First-principles data

DFT-PBE run on Hf2Ni2GeSi3 (space group Pm, no. 6) finished: density of states within about 0.2 eV of the Fermi level = 0.460 states/eV per atom